Calculations on Fe₃PtAs₄ in Pm, #6 with r2SCAN+SOC yield an orbital moment per Pt atom for M ∥ [0.02 0 1] of 0.004 μB.
With r2SCAN+SOC, we obtain for MnRu₂As in Fm3̄m, #225 a Mn orbital moment for magnetization along [1 1 1̄] of 0.025 μB and a Mn orbital moment for magnetization along [1 1̄ 0] of 0.027 μB.
Calculations on MnFe5 in Amm2 with r2SCAN+SOC yield an orbital moment μ_L of Mn for spins parallel to the a axis of 0.002 μB and a manganese orbital moment m_orb for S ∥ c of 0.001 μB.
With r2SCAN+SOC, we obtain for Mn₂Pd₉In in P4/mmm, #123 a manganese orbital moment m_orb for S ∥ c of 0.014 μB and an orbital moment μ_L of Mn for spins parallel to the a axis of 0.014 μB.
With r2SCAN+SOC, we obtain for MnGeTe₄ in P2/m, #10 an orbital moment per Mn atom for M ∥ [1 0 0.17] of 0.063 μB.
With r2SCAN+SOC, we obtain for Ti2MnGe2 in P4/mbm a titanium orbital moment m_orb for S ∥ c of -0.017 μB, a manganese orbital moment m_orb for S ∥ c of 0.014 μB, an orbital moment μ_L of Ti for spins parallel to the a axis of -0.012 μB and an orbital moment μ_L of Mn for spins parallel to the a axis of 0.013 μB.
Calculations on Co₂Pd in I4/mmm, #139 with r2SCAN+SOC yield a palladium orbital moment m_orb for S ∥ c of 0.028 μB.
With r2SCAN+SOC, we obtain for FeCo₂Pt in I4̄m2, #119 an iron orbital moment m_orb for S ∥ c of 0.065 μB, an orbital moment μ_L of Fe for spins parallel to the a axis of 0.062 μB and an orbital moment μ_L of Pt for spins parallel to the a axis of 0.091 μB.
Calculations on NiRh₃Pt in C2/m, #12 with r2SCAN+SOC yield an orbital moment per Ni atom for M ∥ [1 0 0.71] of 0.050 μB, an orbital moment per Pt atom for M ∥ [1 0 0.71] of 0.054 μB and a Pt orbital moment for magnetization along the b axis of 0.039 μB.
Calculations on MgMnPt₂ in P4/mmm, #123 with r2SCAN+SOC yield a manganese orbital moment m_orb for S ∥ c of 0.034 μB and an orbital moment μ_L of Mn for spins parallel to the a axis of 0.025 μB.
With r2SCAN+SOC, we obtain for CrAgAu₆ in P4/mmm, #123 a chromium orbital moment m_orb for S ∥ c of -0.028 μB and an orbital moment μ_L of Cr for spins parallel to the a axis of -0.029 μB.
With r2SCAN+SOC, we obtain for MnPd₄Ag₃ in I4/mmm, #139 a manganese orbital moment m_orb for S ∥ c of 0.013 μB and an orbital moment μ_L of Mn for spins parallel to the a axis of 0.016 μB.
Calculations on Mn₄FeZnN₂ in P6̄m2, #187 with r2SCAN+SOC yield an iron orbital moment m_orb for S ∥ c of 0.043 μB and an orbital moment μ_L of Fe for spins parallel to the a axis of 0.054 μB.
Calculations on Gd2CBr2 in P-3m1 with r2SCAN+SOC yield a gadolinium orbital moment m_orb for S ∥ c of 0.009 μB and an orbital moment μ_L of Gd for spins parallel to the a axis of 0.010 μB.
Calculations on Mg₂Co₃Sn in P6₃/mmc, #194 with r2SCAN+SOC yield a tin orbital moment m_orb for S ∥ c of -0.006 μB and an orbital moment μ_L of Sn for spins parallel to the a axis of 0.000 μB.
With r2SCAN+SOC, we obtain for MnAl₂Ge in Cmcm, #63 an orbital moment μ_L of Mn for spins parallel to the a axis of 0.017 μB and a manganese orbital moment m_orb for S ∥ c of 0.020 μB.
Calculations on MnPdCu₂ in Pmmn, #59 with r2SCAN+SOC yield a Mn orbital moment for magnetization along the b axis of 0.013 μB, a Pd orbital moment for magnetization along the b axis of 0.014 μB, an orbital moment μ_L of Mn for spins parallel to the a axis of 0.011 μB and an orbital moment μ_L of Pd for spins parallel to the a axis of 0.014 μB.
With r2SCAN+SOC, we obtain for Ti₃Fe₈Al in P3m1, #156 an aluminum orbital moment m_orb for S ∥ c of -0.002 μB and an orbital moment μ_L of Al for spins parallel to the a axis of -0.002 μB.
With r2SCAN+SOC, we obtain for Nb3Co5B2 in P4/mbm a boron orbital moment m_orb for S ∥ c of 0.001 μB and an orbital moment μ_L of B for spins parallel to the a axis of -0.003 μB.
Calculations on Cs₂PtO₂ in I4/mmm, #139 with r2SCAN+SOC yield an oxygen orbital moment m_orb for S ∥ c of -0.026 μB and a Pt orbital moment for magnetization along the b axis of 0.248 μB.
Calculations on Zr2FeZn in P4/mmm with r2SCAN+SOC yield a zirconium orbital moment m_orb for S ∥ c of -0.017 μB, an orbital moment μ_L of Zr for spins parallel to the a axis of -0.016 μB and an orbital moment μ_L of Fe for spins parallel to the a axis of 0.035 μB.
Calculations on NiPt₈Cu₂ in C2/m, #12 with r2SCAN+SOC yield an orbital moment per Ni atom for M ∥ [0.01 0 1] of 0.023 μB, an orbital moment per Cu atom for M ∥ [0.01 0 1] of -0.002 μB, a Ni orbital moment for magnetization along the b axis of 0.013 μB and a Cu orbital moment for magnetization along the b axis of -0.003 μB.
Calculations on MgNiPt₂ in I4/mmm, #139 with r2SCAN+SOC yield a platinum orbital moment m_orb for S ∥ c of 0.057 μB and an orbital moment μ_L of Ni for spins parallel to the a axis of 0.033 μB.
With r2SCAN+SOC, we obtain for beta-BiFeO₃ in Pnma, #62 an iron orbital moment m_orb for S ∥ c of 0.018 μB and a Fe orbital moment for magnetization along the b axis of 0.018 μB.